Ag8Ga (I4/mmm, tetragonal), neutral H_i, 27-atom cell; DFT (r2SCAN); max. displacement of host atoms: 0.055 Å
NaCl-type potassium hydride, neutral H_i, 32-atom cell; DFT (r2SCAN); max. displacement of host atoms: 1.143 Å
SrRhF6 (R-3m, rhombohedral), neutral F_i, 24-atom cell; DFT (r2SCAN); max. displacement of host atoms: 0.620 Å
CsMnO6At (P312), neutral Li interstitial, 27-atom cell; DFT (r2SCAN); max. displacement of host atoms: 0.335 Å
TlGeVCl6 (P312, trigonal), neutral vanadium self-interstitial, 27-atom cell; DFT (r2SCAN); max. displacement of host atoms: 3.941 Å
Ta2Nb2VN5 (P-6m2, hexagonal), neutral N_i, 40-atom cell; DFT (r2SCAN); max. displacement of host atoms: 0.576 Å
Zr2Ta3WC6 (P-3m1, trigonal), neutral O_i, 36-atom cell; DFT (r2SCAN); max. displacement of host atoms: 0.292 Å
Ca5MnSe6 (C2/m, monoclinic), neutral Se_i, 36-atom cell; DFT (r2SCAN); max. displacement of host atoms: 1.625 Å
cesium hydride (P-6m2, hexagonal), neutral Li_i, 36-atom cell; DFT (r2SCAN); max. displacement of host atoms: 0.651 Å
Hf3ZrC4 (P4/mmm), neutral H interstitial, 32-atom cell; DFT (r2SCAN); max. displacement of host atoms: 0.088 Å
NbRhCo4 (F-43m), neutral H interstitial, 24-atom cell; DFT (PBEsol); max. displacement of host atoms: 0.149 Å
aluminum thiophosphate (C2/m, monoclinic), neutral P_i, 48-atom cell; r2SCAN+D3(BJ); max. displacement of host atoms: 1.021 Å
lutetium(III) telluride (R-3, rhombohedral), neutral Cu_i, 30-atom cell; DFT (r2SCAN); max. displacement of host atoms: 0.105 Å
CdZn5S6 (R3, rhombohedral), neutral H_i, 24-atom cell; DFT (r2SCAN); max. displacement of host atoms: 0.584 Å
Rb2SeF4Br2 (I4/mmm, tetragonal), neutral Se_i, 36-atom cell; DFT (r2SCAN); max. displacement of host atoms: 1.642 Å
ordered Cd0.375Zn0.625S0.5Se0.5 (P3m1, trigonal), neutral Zn_i, 48-atom cell; DFT (r2SCAN); max. displacement of host atoms: 0.239 Å